First-principles data

At the ωB97X-D3(BJ) level, gaseous VF4⁻ (triplet, anion of: vanadium tetrafluoride) shows a V–F interatomic distance (central atom to ligand) of 1.838 Å, a minimum bond angle θ(F–V–F) of 109 degrees and a θ$_{max}$(F–V–F) of 110 degrees.